DFT results

Within SevenNet-l3i5 (machine-learned potential), Sn8Pb intermetallic (I4/mmm) is found to have an E_f of 0.1 eV atom⁻¹.
Ca5Se4Te (I4/m) was studied in DFT-LDA, where its E_f equals -2.1 eV atom⁻¹.
K2UO4 (Cmmm) was studied in MACE-MPA-0 (machine-learned potential), where its E_f equals -2.8 eV atom⁻¹. In the lab, K2UO4 (I4/mmm) shows a formation enthalpy of -1920.7 kJ/mol, or -2.8438 eV/atom (298.15 K, solution calorimetry).
Within r2SCAN meta-GGA, PbGe3 (R3m) is found to have an E_f of 0.2 eV atom⁻¹.
ScGaAl2O6 (P-3m1) was studied in DFT (PBEsol), where its E_f equals -2.9 eV atom⁻¹.
Within AM05, Hf3Ni4 intermetallic (I4/mmm) (remark: doubtful: it includes the strain energy of another functional's geometry) is found to have an E_f of -0.4 eV atom⁻¹.
Within HSE06 hybrid DFT, La3LuTe2SeS (Pm) (remark: doubtful: it includes the strain energy of another functional's geometry) is found to have an E_f of -1.9 eV atom⁻¹.
Within r2SCAN meta-GGA, KYNb2O6 (potassium yttrium niobium oxide) (I-42m) is found to have an E_f of -2.9 eV atom⁻¹.
NbPt2SSe5 (P3m1) was studied in HSE06+D3(BJ) (remark: doubtful: it includes the strain energy of another functional's geometry), where its E_f equals -0.6 eV atom⁻¹.
Ba4YSbO8 (Cmmm) was studied in DFT (PBEsol), where its E_f equals -2.7 eV atom⁻¹.
Ta5W4Mo (P4/mmm) was studied in r²SCAN+SOC (remark: doubtful: it includes the strain energy of another functional's geometry), where its E_f equals -0.1 eV atom⁻¹.
CaCo2Ge2 (calcium cobalt germanide) (I4/mmm) was studied in r²SCAN+rVV10, where its E_f equals -0.4 eV atom⁻¹.